crystal & symmetry & case & functional & remark & result \\
\hline
MnGaSn & I4mm, #107 & (001) biaxial strain, ε = +1% & LAK & - & net moment 0.0 μB per atom \\
CdPbSn2Te4 & P2/m & - & r2SCAN meta-GGA & - & mean distance from the Cd site to its 6 nearest neighbours 3.116 Å \\
In3Ga2B2As7 & R3m, #160 & - & r2SCAN meta-GGA & - & volume 23 Å³ per atom \\
N2H8AtCl & F-43m & - & DD-RSH-CAM & - & calculated band gap 6.0 eV \\
Y6WO12 & R-3, #148 & - & HSE06+BSE & - & binding energy of the lowest direct exciton 1.120 eV; energy of the lowest bright exciton 4.111 eV; refractive index at 589 nm with excitons 2.157 \\
Hf2Al & P-62m, #189 & - & r2SCAN meta-GGA & - & calculated band gap 0.0 eV \\
Cu4Ni2Sn3Sb3 & R32 & +1% biaxial strain in the (11-20) plane & GGA-PBEsol & - & volume 18 Å³ per atom \\
Ca2AuO2Br & R-3m & - & HSE06 hybrid DFT & - & elastic Debye temperature 260.3 K \\
Cd2HgZnTe4 & P3m1, #156 & - & r2SCAN meta-GGA & - & volume 34 Å³ per atom \\
Zr2CO & R-3m, #166 & -1% strain applied along the [0001] axis & HISS+SOC & - & calculated band gap 0.0 eV \\
Cs3K2AuSb2 & R-3m & - & r2SCAN meta-GGA & - & volume 41 Å³ per atom \\
GeSi3 & C2/m, #12 & - & r2SCAN0 & - & volume 20 Å³ per atom \\
HfTiPd2W2 & Imm2, #44 & +1.5% strain applied along the [010] axis & GGA-PBEsol & without LO-TO splitting & top optical phonon 288 cm⁻¹ \\
Ba2ZrSnO6 & Fm-3m, #225 & - & r2SCAN meta-GGA & - & density 6.668 g/cm³; mean distance to the nearest neighbour 2.248 Å; lattice constant a 8.331 Å; mean distance from the Zr site to its 6 nearest neighbours 2.095 Å \\
CsRbS & F-43m, #216 & - & GGA-PBEsol & - & static permittivity 7 \\
Mn2RuSi & Pmmm, #47 & - & PET-OMat-S (machine-learned potential) & - & energy of formation -0.3 eV per atom \\
YTi2N3 & I4/mmm & - & rev-vdW-DF2 & - & volume 11 Å³ per atom \\
Ga5Al3P8 & R3m, #160 & - & DD-RSH-CAM & - & calculated smallest direct gap 2.741 eV \\
rhombohedral LaGaO3 & - & 5 GPa & GGA-PBEsol & without LO-TO splitting & top optical phonon 729 cm⁻¹ \\
AlB3P4 & R3m, #160 & - & GGA-PBEsol & without LO-TO splitting & top optical phonon 769 cm⁻¹ \\
K6O2S & P-31m & at 1.5 GPa & HSE06 hybrid DFT & - & calculated band gap 2.1 eV \\
Ga5N3As2 & R3m, #160 & - & PET-OMat-S (machine-learned potential) & - & lowest optical phonon at the zone centre (negative if imaginary) 63.11 cm⁻¹ \\
AlB3As4 & R3m & at 4 GPa & r2SCAN meta-GGA & - & lattice constant a 3.483 Å; lattice constant c 34.99 Å; density 4.867 g/cm³; mean distance to the nearest neighbour 2.092 Å; shortest distance from B to its first shell of neighbours 2.052 Å; longest distance from B to its first shell of neighbours 2.119 Å \\
Cd4Mg3Se2Te5 & R3m, #160 & at the lattice parameters of Hg4Mg3Se2Te5 & r2SCAN meta-GGA & - & lowest optical phonon at the zone centre (negative if imaginary) 17.85 cm⁻¹ \\